Calculated properties

ZrSi2-type HfSi₂, (010) in-plane biaxial strain of +0.5% | rev-vdW-DF2 | computed electronic band gap: 0.00 eV; vs measured: unstrained HfSi2 (Cmcm): band gap = 0 eV (metallic, no gap)
KAg3TiSe4 (P-43m) | r2SCAN+D3(BJ)-ATM (remark: without LO-TO splitting) | top zone-centre optical mode: 323 cm-1
CoNi₅ (#189) | r²SCAN | average DOS within approximately ±0.2 eV of the Fermi level: 1.317 states/eV per atom | spin polarization ratio near the Fermi energy: -77.87 % | modulus of rigidity (Hill average): 90.47 GPa | E_VRH: 239.3 GPa | elastic stiffness c11: 369.4 GPa | elastic stiffness c12: 170.8 GPa
CaMg2AsBi (P3m1) | TASK | harmonic mean of the directional hole effective masses: 0.295 m_0
ScIn₃O₆ (#31) | r²SCAN | average distance between In and its 7 nearest neighbours: 2.292 Å
Ge11Sn5 (P3m1) | SOGGA | average DOS within approximately ±0.4 eV of the Fermi level: 0.178 states/eV per atom
Ti₂NbZn (#225) | HSE (remark: doubtful: it includes the strain energy of another functional's geometry) | ΔEf: 0.02 eV atom⁻¹
CaSnO3 (R-3), +1% biaxial strain in the (0001) plane | DFT-LDA | computed smallest direct gap: 3.168 eV